DFT results

With r2SCAN ΔSCF, we obtain for an O-site vacancy in alpha-BeO (charge +2, atom: Be with 3 O at 1.54 to 1.55 Å, 2.1 Å from the defect) (remark: such values missed their lab check, which had only other elements; functionals differ on Be's initial-state shifts) an initial-state contribution to the Be 1s core-level shift relative to the perfect crystal of 1.57 eV and a final-state term of the Be 1s CLS (referenced to the defect-free bulk) of 0.24 eV.